Within PBEsol+D3, Ba substituting for Cs in Cs2Sb2Al2O7 (P-3m1) (1 in 6) (remark: doubtful) is found to have a total magnetization of the cell of 0.462 Bohr magnetons and a highest spin moment of any atom of 0.060 Bohr magnetons.

BeCdO2 (I-42d) was studied in DFT-PBEsol, where its theoretical largest Eg near the Fermi energy equals 1.428 eV and its theoretical E_LUMO − E_HOMO equals 1.428 eV.